DFT results

wurtzite GaN in P63mc, Li on Ga's site, charge 0, spin 1, about Cs symmetry, nucleus: Ga with 4 N at 1.91 to 1.96 Å, 3.84 Å from the atom with the most spin, mean of 2 alike by DD-PBE0 on HSE06 geometries → ⁶⁹Ga nuclear quadrupole coupling eQV_zz/h -12.6 MHz, N↑ − N↓ in the atom's Voronoi cell 0.001 electrons